Calculated properties

When Ag vacancy in CaAgSbTe3 [P21/m] is calculated with DD-RSH-CAM, the acceptor level (1-/0) above Ev is 0.00 eV and the acceptor level (1-/0) below Ec is 1.23 eV. We ran HSE06 on the Mg-S pair (MgHf–SO) in monoclinic HfO₂ and found that its metastable triple donor level (2+/3+) above Ev is 0.57 eV, its metastable triple donor level (2+/3+) below Ec is 5.12 eV, its metastable double donor level (1+/2+) above Ev is 3.44 eV, its metastable double donor level (1+/2+) below Ec is 2.24 eV, its metastable donor level (0/1+) above Ev is 1.62 eV and its metastable donor level (0/1+) below Ec is 4.07 eV. We ran r2SCAN+rVV10 with HSE06 band edges on a Sn interstitial (Snᵢ) in monoclinic ZrSnF₆ [P2/c] (remark: further charges may be stable) and found that its N_unpaired (q = +4) is 0.00, its N_unpaired (q = +2) is 0.00, its N_unpaired (q = 0) is 0.00, its N_unpaired (q = -1) is 1 and its N_unpaired (q = -2) is 0.00. When a (100)-oriented surface of orthorhombic TeF₄ [P2₁2₁2₁] (F termination above F (out of TeF), F, Te (out of TeF), F and F, from the bulk band edges) is calculated with r2SCAN+rVV10, the VBM depth below vacuum is 9.20 eV. When a missing B atom (VB) in hexagonal BaAl(BO₃)F₂ [P6̄2c] (in the growth environment that most promotes this defect) is calculated with r2SCAN with HSE06 band edges, the defect formation energy E^f for a mid-gap Fermi level is 3.88 eV. We ran r2SCAN on the (100) surface of Ca4As2S [I-42d] (ending in half a plane of S over 2 Ca) and found that its γ_surf is 0.72 J m-2. We ran r2SCAN on a (101̄1)-oriented surface of hexagonal SnNbS₂ [P6₃/mmc] (Sn termination above S) and found that its electron work function is 4.28 eV. We ran r2SCAN on a neutral missing Nb atom (VNb) in fergusonite LaNbO₄ [C2/c] (at the Nb-rich extreme) and found that its E_form is 13.58 eV. We ran r2SCAN+rVV10 on a (100)-oriented surface of tetragonal CuIn₃As₂Se₂ [P4̄m2] (CuInAsSe termination above In₂AsSe) and found that its electron work function is 4.87 eV. When a (011)-oriented surface of orthorhombic ordered Zr₁.₅Ti₀.₅Bi [Immm] (Bi termination above Ti and, on the other side, Zr termination above Zr and Zr) is calculated with r2SCAN, the mean surface energy γ is 1.47 J m-2 and the isotropic part of the mean tensile surface stress is 1.7 N/m. When a (001)-oriented surface of orthorhombic Mg₅TiZn₆ [Cmmm] (a half-occupied layer of Mg termination above 3 Zn) is calculated with r2SCAN, the half the trace of the surface stress tensor (tensile positive) is 1.6 N/m. When Ta2Mo2O11 [R-3m] is calculated with r2SCAN+rVV10, the E above hull is 16 meV per atom, the atomisation energy per atom is 6.56 eV atom⁻¹, the theoretical density is 5.30 g/cm3 and the SOC-corrected formation energy is -2.559 eV atom⁻¹.